DFT results

PFO adsorbed on the Mo(110) surface was studied in rev-vdW-DF2, where its net charge of the adsorbed species by Bader analysis equals -1.01 e, its ΔWF on adsorption, 1.12 nm² per adsorbate equals 0.27 eV and its highest adsorbate normal-mode frequency (harmonic approximation) equals 789 cm^-1.
C adatom on Al-terminated Al3Ti(110) was studied in rev-vdW-DF2, where its net charge of the adsorbed species by Bader analysis equals -2.43 e, its ΔWF on adsorption, 1.4 nm² per adsorbate equals 0.01 eV and its highest adsorbate normal-mode frequency (harmonic approximation) equals 540 cm^-1.
Within rev-vdW-DF2, CH2C(CH)OH adsorbed on Ru(0001) is found to have a net charge of the adsorbed species by Bader analysis of -0.53 e, a ΔWF on adsorption, 1.02 nm² per adsorbate of -0.54 eV and a highest adsorbate normal-mode frequency (harmonic approximation) of 3598 cm^-1.
SiH2Cl2 adsorbed on W(110), with half a layer of O in threefold hollows (2×1) (coverage 0.88 per nm², intact) was studied in r2SCAN+rVV10 (remark: at best metastable, as a reacted form is lower in r2SCAN+rVV10), where its net charge of the adsorbed species by Bader partitioning equals 0.01 e and its adsorbate-induced work function change equals -0.54 eV.
Within r2SCAN+rVV10, C2F6 adsorbed on hydroxylated α-Al2O3(0001), with 15.3 bridging OH per nm² (coverage 0.73 per nm², intact) is found to have a net charge of the adsorbed species by Bader partitioning of -0.02 e and an E_vac(after adsorption) − E_vac(before adsorption) of 0.01 eV.
CH3CHCHC adsorbed on the Ir(111) surface was studied in rev-vdW-DF2, where its net charge of the adsorbed species by Bader analysis equals -0.37 e, its ΔWF on adsorption, 1.03 nm² per adsorbate equals -0.63 eV and its highest adsorbate normal-mode frequency (harmonic approximation) equals 3013 cm^-1.
SiHN(C(CH3)(NCH(CH3)2))(CH(CH3)2)/Co(0001) was studied in rev-vdW-DF2, where its net charge of the adsorbed species by Bader analysis equals 0.25 e, its ΔWF on adsorption, 1.33 nm² per adsorbate equals -1.57 eV and its highest adsorbate normal-mode frequency (harmonic approximation) equals 3152 cm^-1.
Within r2SCAN+rVV10, Mo(C6H6)2 on Si(100)-(2×1) with each dimer atom capped by a single H (coverage 0.85 × 10¹⁴ cm⁻², molecular state) (remark: the gap nearly closes, so it's sensitive to the cell and method) is found to have a net charge of the adsorbed species by Bader partitioning of 0.08 e and an E_vac(after adsorption) − E_vac(before adsorption) of -0.52 eV.
Within rev-vdW-DF2, CH3CCH2(ads) on (Ni,Si)-terminated NiSi(111) (Si precoverage = 13.0 atoms/nm²) (in-plane cell area 1.16 nm²) is found to have a net charge of the adsorbed species by Bader analysis of -1.84 e, a change in work function due to adsorption of -0.36 eV and a highest adsorbate normal-mode frequency (harmonic approximation) of 2979 cm^-1.
SiCl2N(CH3)2 adsorbed on Si-terminated CoSi2(111) was studied in rev-vdW-DF2, where its net charge of the adsorbed species by Bader analysis equals -0.26 e, its ΔWF on adsorption, 1.12 nm² per adsorbate equals -0.57 eV and its highest adsorbate normal-mode frequency (harmonic approximation) equals 3058 cm^-1.
Me-amd adsorbed on Rh(111) (Me-amd: N,N'-dimethylacetamidinate) was studied in rev-vdW-DF2, where its net charge of the adsorbed species by Bader analysis equals -0.23 e, its ΔWF on adsorption, 1.01 nm² per adsorbate equals -1.37 eV and its highest adsorbate normal-mode frequency (harmonic approximation) equals 3065 cm^-1.
Within r2SCAN+rVV10, CH4 adsorbed on dried amorphous SiO2, with strained, exposed Si and 1.4 free OH per nm² (coverage 0.69 per nm², intact) (remark: one small patch, and a learned potential made the glass; the surface is metastable, as it has a lower form) is found to have a net charge of the adsorbed species by Bader partitioning of 0.01 e and an E_vac(after adsorption) − E_vac(before adsorption) of -0.04 eV.
Within r2SCAN+rVV10, hydroxylated monoclinic ZrO2(-111) (4.5 bridging OH per nm²) with adsorbed CF (coverage 0.75 × 10¹⁴ cm⁻², molecular state) (remark: at best metastable, as a reacted form is lower in r2SCAN+rVV10; a bond of the surface opens) is found to have a net charge of the adsorbed species by Bader partitioning of 0.06 e, an E_vac(after adsorption) − E_vac(before adsorption) of 0.50 eV and an unsigned net spin moment of the adsorbate by Hirshfeld population analysis of 0.46 μ_B.
Within rev-vdW-DF2, the SiHCl adsorbate on the Si termination of TiSi(210) (axis convention b < c < a) is found to have a net charge of the adsorbed species by Bader analysis of -0.46 e, a ΔWF on adsorption, 0.97 nm² per adsorbate of 0.04 eV and a highest adsorbate normal-mode frequency (harmonic approximation) of 2071 cm^-1.
Within r2SCAN+rVV10, C2H6 adsorbate on a fluorinated m-HfO2(-111) slab, 18.3 F atoms/nm² (coverage 0.76 × 10¹⁴ cm⁻², molecular state) (remark: the surface is metastable, as it has a lower form) is found to have a net charge of the adsorbed species by Bader partitioning of 0.03 e and an E_vac(after adsorption) − E_vac(before adsorption) of -0.17 eV.
Within rev-vdW-DF2, Pt(CH2CHCH) adsorbed on the Pt(111) surface is found to have a net charge of the adsorbed species by Bader analysis of 0.09 e, a ΔWF on adsorption, 1.29 nm² per adsorbate of -0.72 eV and a highest adsorbate normal-mode frequency (harmonic approximation) of 3048 cm^-1.
acetylacetone (enol) adsorbed on bare anatase TiO2(101) (coverage 0.86 × 10¹⁴ cm⁻², molecular state) was studied in r2SCAN+rVV10, where its net charge of the adsorbed species by Bader partitioning equals 0.06 e and its E_vac(after adsorption) − E_vac(before adsorption) equals -1.21 eV.
AlH(N(CH3)3) adsorbed on Cu(111) was studied in rev-vdW-DF2 (remark: some starts fell apart, so it may be short-lived), where its net charge of the adsorbed species by Bader analysis equals 0.99 e, its ΔWF on adsorption, 0.9 nm² per adsorbate equals -1.77 eV and its highest adsorbate normal-mode frequency (harmonic approximation) equals 3042 cm^-1.
Within rev-vdW-DF2, CH2NH2 on the Al/Co-terminated (110) surface of CoAl is found to have a net charge of the adsorbed species by Bader analysis of -0.53 e, a ΔWF on adsorption, 0.91 nm² per adsorbate of -0.95 eV and a highest adsorbate normal-mode frequency (harmonic approximation) of 3392 cm^-1.
Within rev-vdW-DF2, Ni(cyclo[CCHCHCHCH])(CH2CHCH2) on Ni(111) is found to have a net charge of the adsorbed species by Bader analysis of -0.37 e, a ΔWF on adsorption, 0.85 nm² per adsorbate of -1.24 eV and a highest adsorbate normal-mode frequency (harmonic approximation) of 3114 cm^-1.
AlH3(N(CH3)3) adsorbed on Al-terminated RuAl(100) precovered with 1.9 tmm per nm² (1.07 nm² cell, tmm: trimethylenemethane) was studied in rev-vdW-DF2, where its net charge of the adsorbed species by Bader analysis equals -0.62 e, its change in work function due to adsorption equals -0.96 eV and its highest adsorbate normal-mode frequency (harmonic approximation) equals 3055 cm^-1.
Ni(CH3CH(CH2)NCHCHNCH(CH3)CH3)(iPr-dad) adsorbed on Ni-terminated δ-Ni2Si(100) (axes b < a < c) (iPr-dad: 1,4-diisopropyl-1,4-diazabutadiene) was studied in rev-vdW-DF2, where its net charge of the adsorbed species by Bader analysis equals -1.04 e, its ΔWF on adsorption, 1.57 nm² per adsorbate equals -1.37 eV and its highest adsorbate normal-mode frequency (harmonic approximation) equals 3028 cm^-1.